DFT results

| crystal | space group | functional | result |
|---|---|---|---|
| Zr2Ag3In3 | Pmmm | r2SCAN meta-GGA | electron occupation of the 5p subshell per indium atom 2.3; indium 5p band centre (filled states only, Fermi level at zero) -2.73 eV |
| FeCoRhPt | I-4m2 | r2SCAN meta-GGA | elastic stiffness C11 269 GPa; elastic stiffness C12 145 GPa; elastic stiffness C13 197 GPa; elastic stiffness C33 304 GPa; elastic stiffness C44 133 GPa; elastic stiffness C66 151 GPa |